The (110) surface of Zr2TiNbN4 (P4mm) (11.1 Å film) was studied in PBEsol, where its DOS within ~0.2 eV of EF equals 0.349 states/eV per atom.
Within r²SCAN, the (110) surface of ScNi2Zn (P4/mmm) (11.0 Å film) is found to have a DOS within ~0.2 eV of EF of 0.448 states/eV per atom.
tetragonal SrMgLaIn (110) (P4mm, #99) (13.9-Å-thick slab) was studied in r²SCAN, where its DOS within ~0.2 eV of EF equals 0.839 states/eV per atom.
Within PBEsol, hexagonal BaTiBi₃ (10-10) (P6₃/mmc, #194) (6.5-Å-thick slab) is found to have a DOS within ~0.2 eV of EF of 0.935 states/eV per atom.
La2IrRhB2N2 (P-4m2) was studied in optB88-vdW, where its DOS within ~0.2 eV of EF equals 0.207 states/eV per atom.
Within r²SCAN, the (001) surface of marcasite-type NiSe2 (Pnnm) (7.3 Å film) is found to have a DOS within ~0.2 eV of EF of 0.451 states/eV per atom.
Within r2SCAN+D3(BJ)-ATM, the (11-20) surface of Sc2AsS (R-3m) (9.3 Å film) is found to have a DOS within ~0.2 eV of EF of 0.469 states/eV per atom.
L12 TiAl₃ was studied in rev-vdW-DF2, where its DOS within ~0.2 eV of EF equals 0.583 states/eV per atom and its mean carrier speed at the Fermi energy equals 5.104 10⁵ m/s.
Within r2SCAN+SOC, rhombohedral ScZr₃Ru₄ (R-3m, #166) is found to have a DOS within ~0.2 eV of EF of 0.279 states/eV per atom.
Within HSE06, orthorhombic FePd₃Cu (110) (Cmcm, #63) (7.6-Å-thick slab) is found to have a DOS within ~0.2 eV of EF of 0.280 states/eV per atom and a highest spin magnetic moment among all atomic sites of 3.796 μB.
trigonal CoAuIn₃ (11-20) (P3m1, #156) (6.7-Å-thick slab) was studied in r2SCAN+rVV10, where its DOS within ~0.2 eV of EF equals 0.596 states/eV per atom.
tetragonal HfTi₄C₂N₃ (110) (I4mm, #107) (8.6-Å-thick slab) was studied in HISS, where its DOS within ~0.2 eV of EF equals 0.231 states/eV per atom.
Within r2SCAN+D3(BJ), hexagonal ordered Zr₀.₅Ti₀.₅B₂ (11-20) (P6/mmm, #191) (4.6-Å-thick slab) (remark: doubtful) is found to have a DOS within ~0.2 eV of EF of 0.373 states/eV per atom.
The (100) surface of Fe5Ir (Cmmm) (4.0 Å film) was studied in LDA, where its DOS within ~0.2 eV of EF equals 1.269 states/eV per atom, its spin polarisation near the Fermi level equals -13.28 % and its highest spin magnetic moment among all atomic sites equals 2.661 μB.
A (110) film of LaZrPd₂ (thickness ≈ 7 Å, indices referred to the ordered cell) was studied in r²SCAN (remark: doubtful), where its DOS within ~0.2 eV of EF equals 0.627 states/eV per atom.
The (101) surface of CaCu4Zn4 (I4/m) (7.6 Å film) was studied in rMS-RPBEl (remark: doubtful), where its DOS within ~0.2 eV of EF equals 0.417 states/eV per atom.
tetragonal NpAs₂ (100) (P4/nmm, #129) (3.9-Å-thick slab) was studied in PBEsol+SOC, where its DOS within ~0.2 eV of EF equals 1.910 states/eV per atom, its highest spin magnetic moment among all atomic sites equals 2.782 μB and its maximum absolute m_orb over all atomic sites equals 3.328 μB.
Within LDA, the (10-10) surface of ScAgGe (P-62m) (7.9 Å film) is found to have a DOS within ~0.2 eV of EF of 0.546 states/eV per atom.
tetragonal Co₄ZnAl₅ (110) (P4/mmm, #123) (4.0-Å-thick slab) was studied in PBEsol, where its DOS within ~0.2 eV of EF equals 1.131 states/eV per atom.
Within r²SCAN, orthorhombic V₃Mo (100) (Immm, #71) (9.0-Å-thick slab) is found to have a DOS within ~0.2 eV of EF of 1.379 states/eV per atom.
Within PBEsol, BaCu (R-3m) is found to have a DOS within ~0.2 eV of EF of 0.661 states/eV per atom and a mean carrier speed at the Fermi energy of 3.618 10⁵ m/s.
Within MS0, trigonal Mg₂Pd₃Sn (P-3m1, #164) is found to have a DOS within ~0.2 eV of EF of 0.342 states/eV per atom.
A (110) film of PtCuAl (about 8 Å thick, with Ni for the outermost Cu) was studied in HISS (remark: doubtful), where its DOS within ~0.2 eV of EF equals 0.433 states/eV per atom.
Within PBEsol, the (11-20) surface of RuRh2Co (R-3m) (5.3 Å film) is found to have a DOS within ~0.2 eV of EF of 1.535 states/eV per atom, a spin polarisation near the Fermi level of -19.13 % and a highest spin magnetic moment among all atomic sites of 1.891 μB.